{"formula": "Ta₈Si₃Ge", "sg": "P422", "xc": "HSE06", "density of electronic states g(E) within roughly 0.4 eV on either side of the Fermi level [states/eV per atom]": 0.428, "arithmetic mean of the Voigt and Reuss shear moduli [GPa]": 115.6, "Young's modulus (Voigt–Reuss–Hill average) [GPa]": 297.0, "C11 [GPa]": 346.9, "C12 [GPa]": 169.8, "C13 [GPa]": 176.9}